Calculated properties

compound, case, theory, mean Re-C bond length [Å], shortest intermolecular nitrogen–hydrogen contact distance [Å], shortest intermolecular oxygen–hydrogen contact distance [Å], shortest intermolecular carbon–hydrogen contact distance [Å], shortest intermolecular rhenium–carbon contact distance [Å]
solid Re(C10H8N)(CO)3 (C10H8N has SMILES C1=C[N-]C(=C2C=CC=C2)C=C1), "molecular crystal in the P21/c structure, primitive cell of 4 formula units", rev-vdW-DF2, 2.173, 2.54, 2.42, 2.73, 4.29